r²SCAN predicts that the F<sub>O</sub> defect in alpha-BeO has a metastable transition level above valence band (+1/0) of 7.44 eV, a metastable transition level above valence band (0/-1) of 6.71 eV and a metastable transition level above valence band (-1/-2) of 8.60 eV. When ZnS (zincblende, F-43m) is measured, the electron affinity is 3.9 eV. r²SCAN gives the (10-10) surface of trigonal ZnS (space group P3m1, No. 156) (outermost layer Zn<sub>2</sub>S<sub>2</sub> (out of Zn<sub>3</sub>S<sub>3</sub>), subsurface Zn<sub>3</sub>S<sub>3</sub>, from the bulk band edges) an electron affinity of 3.63 eV. HSE06 gives the (10-11) surface of rhombohedral ordered Ga<sub>1.5</sub>Al<sub>0.5</sub>O<sub>3</sub> (space group R-3, No. 148) (outermost layer AlO, subsurface O, from the bulk band edges) an electron affinity of 2.86 eV. r²SCAN gives the (101) surface of MgGa2GeN4 (space group I-42m) (ending in half a plane of Mg over N) a filled surface states above valence top of 0.71 eV, an empty surface states below conduction bottom of 0.58 eV and a tensile surface stress averaged over directions of 1.0 N/m. r²SCAN gives an isolated Sb impurity in tetragonal Hf<sub>3</sub>Si<sub>2</sub> (space group P4/mbm, No. 127) (remark: it replaces Si) a heat of solution at saturation of 0.52 eV and a change of volume of 10.0 Å³ per solute atom. r2SCAN with HSE06 band edges predicts that the Al<sub>Zr</sub> defect in NZP-type BaZr<sub>4</sub>(PO<sub>4</sub>)<sub>6</sub> (6c (0, 0, 0.15)) (remark: further charges may be stable) has a zero phonon line (electron capture at charge 0) of 4.71 eV, a relaxation energy (electron capture at charge 0) of 1.53 eV, a mean phonon energy (electron capture at charge 0) of 86 meV, a classical barrier to nonradiative capture (electron capture at charge 0) of 1.66 eV, an emission peak if radiative (electron capture at charge 0) of 3.18 eV and an emission width at 300 K (electron capture at charge 0) of 0.88 eV. HSE06 predicts that the In<sub>S</sub> defect in monoclinic AuInS (space group P2<sub>1</sub>/c, No. 14) (remark: further charges may be stable) has a transition level above valence band (0/-1) of 1.08 eV and a transition level below conduction band (0/-1) of 0.30 eV. r2SCAN+rVV10 gives the (100) surface of monoclinic TaWTe<sub>4</sub> (space group Cm, No. 8) (outermost layer Te, subsurface Te and W and, on the other side, outermost layer Te, subsurface Te and Ta) a mean surface energy of 0.21 J/m², a cleavage energy of 26.8 meV/Å² and a mean tensile surface stress averaged over directions of 0.7 N/m. r2SCAN with HSE06 band edges predicts that Al on Si's site in orthorhombic ZnSiN2 (space group Pna21) (in the growth that favours it most) (remark: further charges may be stable) has a formation energy with Fermi level at valence band top (charge +1) of 3.05 eV, a formation energy with Fermi level at valence band top (charge 0) of 2.74 eV and a formation energy with Fermi level at valence band top (charge -1) of 3.42 eV. r2SCAN+rVV10 gives an isolated V impurity in cubic ordered InSb<sub>0.75</sub>As<sub>0.25</sub> (space group P-43m, No. 215) (remark: it replaces In) a heat of solution at saturation of 1.57 eV, a change of volume of -12.6 Å³ per solute atom and a solute moment of 2.0 μB. r2SCAN+rVV10 predicts that the (10-2) surface of monoclinic C<sub>3</sub>H<sub>5</sub>LiO<sub>4</sub> (space group P2<sub>1</sub>/c, No. 14) (outermost layer half a layer of H, subsurface LiO, from the bulk band edges) has an ionization energy of 6.53 eV. DD-RSH-CAM predicts that the v<sub>O</sub> defect in B-Nb<sub>2</sub>O<sub>5</sub> (space group C2/c, No. 15) (site (0.11, 0.45, 0.97), multiplicity 8, Wyckoff letter f) (remark: further charges may be stable) has a transition level above valence band (+2/+1) of 3.91 eV and a transition level below conduction band (+2/+1) of 0.99 eV. HSE06 gives Cl on Se's site next to a vacancy of Se in zinc-blende ZnSe (space group F-43m) a metastable transition level above valence band (+3/+2) of 1.35 eV and a metastable transition level below conduction band (+3/+2) of 1.06 eV. HSE06 gives the Br<sub>S</sub> defect in monoclinic Bi<sub>2</sub>AsS<sub>2</sub> (space group C2/m, No. 12) (on the 4i (0.47, 0, 0.76) site) a transition level above valence band (+1/0) of 0.68 eV and a transition level below conduction band (+1/0) of 0.00 eV. HSE06 predicts that the (010) surface of Sb2SeS2 (space group Pnma) (ending in Sb2SeS2 over Sb2SeS2, from the bulk band edges) has an ionization energy of 4.67 eV. r2SCAN+rVV10 with HSE06 band edges gives the N<sub>S</sub> defect in orthorhombic Ge<sub>2</sub>S<sub>3</sub> (space group Pnma, No. 62) (Wyckoff 4c, x = 0.27, y = 0.25, z = 0.71, in the chemical potential limit that most favors the defect) (remark: further charges may be stable) a formation energy with Fermi level in mid gap of 2.22 eV. r2SCAN with HSE06 band edges predicts that the Li<sub>Cd</sub> defect in hawleyite (CdS) (defect formation energy minimized over growth conditions) (remark: further charges may be stable) has a formation energy with Fermi level in mid gap of 0.44 eV. r2SCAN with HSE06 band edges predicts that the W<sub>i</sub> defect in rhombohedral YOF (space group R-3m, No. 166) (remark: further charges may be stable) has a unpaired electrons (charge +6) of 0.00, a unpaired electrons (charge +4) of 2, a unpaired electrons (charge +3) of 1, a unpaired electrons (charge +2) of 0.00, a unpaired electrons (charge +1) of 1 and a unpaired electrons (charge 0) of 0.00. r2SCAN with HSE06 band edges predicts that the N<sub>Se</sub> defect in tetragonal CuAl<sub>3</sub>P<sub>2</sub>Se<sub>2</sub> (space group P-4m2, No. 115) (remark: further charges may be stable) has a zero phonon line (electron capture at charge 0) of 1.21 eV, a relaxation energy (electron capture at charge 0) of 0.11 eV, an emission peak if radiative (electron capture at charge 0) of 1.10 eV and an emission width at 300 K (electron capture at charge 0) of 0.18 eV. HSE06 gives Si on In's site next to Zn on In's site in bixbyite In2O3 (space group Ia-3) (remark: the host may rearrange around Si_In–Zn_In(+2)) a transition level above valence band (+2/+1) of 0.36 eV and a transition level below conduction band (+2/+1) of 2.24 eV. HSE06 predicts that N on O's site in Sr3W2O9 (space group C2/c) (site 8f at 0.16 0.01 0.41) (remark: further charges may be stable) has a transition level above valence band (+3/-1) of 2.13 eV and a transition level below conduction band (+3/-1) of 2.17 eV. r²SCAN predicts that the (100) surface of MnSi2 (space group P4/mmm) (ending in Mn over 2 Si) has a work function of 3.94 eV. r2SCAN+rVV10 with HSE06 band edges predicts that C on Bi's site in Sr3BiN (space group Pm-3m) (in the growth that favours it most) has a formation energy with Fermi level at valence band top (charge +1) of 3.70 eV, a formation energy with Fermi level at valence band top (charge 0) of 3.78 eV and a formation energy with Fermi level at valence band top (charge -1) of 4.23 eV. r²SCAN predicts that N hopping between interstitial positions in diamond-cubic Ge (q = -1) (remark: At the lowest form or the saddle a carrier is only weakly bound, and spreads over much of the supercell) has a migration barrier (in all three dimensions) of 0.64 eV.